DFT results

Compound & Case & Theory & Remark & Result \\
\hline
decomposition of adsorbed CHC(O)O to adsorbed CO2 and adsorbed CH on the Ru(10-11) surface & - & RPBE//rev-vdW-DF2 & not checked against measurements & energy of reaction with all species adsorbed separately -0.70 eV \\
amorphous Si3N4, surface groups: 4.3 NH2/nm² + 4.3 NH/nm² & reaction N-H* + MoCl5 → N-MoCl4* + HCl at a full inhibitor layer of trichloro(propyl)silane (bound by Si(nPr)Cl3 + H* → SiC3H7Cl2* + HCl; 2.6 per nm²), simulation cell cross-section 1.16 nm² & HSE06-D3(BJ)//r2SCAN+rVV10 & not checked against measurements; its edge-sharing tetrahedra may be unusually reactive; one patch of a glass that a learned potential made; the slab has a lower form & adsorbed-product state energy with respect to the isolated reactants 0.78 eV; energy of the separated products relative to the separated reactants 0.25 eV \\
cleavage of HCO* into CH* and O* on Ir(111) with 5.8 CH per nm² preadsorbed & cell cross-section 1.03 nm^2 & r2SCAN+rVV10//rev-vdW-DF2 & not checked against measurements & energy of reaction with all species adsorbed separately 0.25 eV \\
H loss from SiHCl3* to give SiCl3* and H* on Si-terminated C49-TiSi2(021) (a axis shortest, b axis longest) & - & optB88-vdW//rev-vdW-DF2 & not checked against measurements & energy of reaction with all species adsorbed separately -0.80 eV \\
amorphous Ta2O5 with 4.7 OH per 100 Å² of surface & reaction [C2H5O]* + HfCl4 → Cl* + [C2H5O]HfCl3 at a full inhibitor layer of ethanol (bound by EtOH + OH* → C2H5O* + H2O; 4.7 per nm²), less one molecule per cell,, simulation cell cross-section 1.27 nm² & optB88-vdW//r2SCAN+rVV10 & not checked against measurements; one patch of a glass that a learned potential made; the slab has a lower form & adsorbed-product state energy with respect to the isolated reactants -1.40 eV; energy of the separated products relative to the separated reactants 0.10 eV \\
model native oxide of Mo: a-MoO3, 4.1 OH nm⁻² & reaction Hf(NMe2)4 → Hf(NMe2)3* + NMe2* (Hf(NMe2)4 = tetrakis(dimethylamido)hafnium) at a full inhibitor layer of (dimethylamino)trimethylsilane (bound by SiMe3(NMe2) + H* → SiC3H9* + C2H7N; 2.7 per nm²), simulation cell cross-section 1.46 nm² & r2SCAN+rVV10 & not checked against measurements; a surface atom is drawn up, over an unknown barrier; one patch of a glass that a learned potential made & adsorbed-product state energy with respect to the isolated reactants -0.55 eV \\
the reaction CH3C(O)CHC(CH2)O* + O* → CH2C(O)CHC(CH2)O* + OH* on Rh(211) & - & r2SCAN+rVV10//rev-vdW-DF2 & not checked against measurements; the slab's lower magnetic state isn't used & energy of reaction with all species adsorbed separately -0.51 eV \\
amorphous Al2O3 with 7.2 OH per nm² & reaction [C5H9O2]* + MoO2Cl2 → Cl* + [C5H9O2]MoO2Cl* at a full inhibitor layer of pivalic acid (bound by tBuCOOH + OH* → C5H9O2* + H2O; 3.6 per nm²), 1.11 nm² cell & rev-vdW-DF2//r2SCAN+rVV10 & not checked against measurements; one patch of a glass that a learned potential made; the slab has a lower form & adsorbed-product state energy with respect to the isolated reactants 0.90 eV \\